O substituting for Se in PdSe2 (Pa-3) (1 in 16) was studied in SevenNet-l3i5 (machine-learned potential), where its energy of substitution equals -0.4 eV. The (11-20) surface of NaLuSe<sub>2</sub> (R-3m) (slab thickness = 10.0 Å) was studied in GGA-PBEsol, where its surface energy γ equals 0.8 J/m^2.